Calculations on InScAl2N4 (I-4m2) (in the unit cell of YScAl2N4) with DFT (r2SCAN) yield a hole mass (harmonic mean over directions) of 0.407 m_e.